Computed values

ZrFe4Si2 (space group P42/mnm) (no spin) was studied in DFT-r2SCAN, where its mean atomic volume equals 12.3 Å3/atom.

zirconium iron telluride (Zr6FeTe2) (space group P-62m) was studied in DFT-r2SCAN, where its mean atomic volume equals 21.4 Å3/atom.